DFT results

MACE-MPA-0 (machine-learned potential) run on Sc2FeAlO6 (space group C2/m) finished: frequency of the lowest Γ-point optical mode (negative values denote imaginary frequencies) = -259.9 cm-1
MACE-MPA-0 (machine-learned potential) run on LaBiAl2O6 (space group #123) finished: bulk modulus B0 = 197 GPa
PBEsol run on ZrMoN2 (space group P-6m2) finished: ΔEf = -1.07 eV per atom
rVV10 run on B2NAs (space group #38) finished: ΔEf = 0.12 eV per atom
PBE run on Al5Co3Ni2 (space group #65) finished: calculated density = 6.028 g/cm³, mean nearest-neighbour distance = 2.475 Å, a-axis length = 4.082 Å, unit cell dimension b = 20.45 Å, lattice parameter c = 2.831 Å, average Al-site bond length (12 nearest neighbors) = 2.609 Å
r2SCAN run on PbTi2SnO6 (space group #123) finished: a-axis length = 3.925 Å, lattice parameter c = 7.850 Å, calculated density = 7.106 g/cm³, mean nearest-neighbour distance = 2.122 Å, d_min(O–first shell) = 1.952 Å, maximum distance from O to its first-shell neighbors = 1.973 Å
r2SCAN run on RuAl2 (space group I4/mmm) finished: a-axis length = 3.122 Å, lattice parameter c = 8.438 Å, calculated density = 6.260 g/cm³, mean nearest-neighbour distance = 2.584 Å [experimental value: RuAl2 (Fddd): density 6.206 g/cm³ (X-ray)]
HSE06@PBE run on MoTe2, isolated sheet, in-plane uniaxial ε = +1.5%, ⊥ shortest lattice translation finished: theoretical electronic band gap = 1.65 eV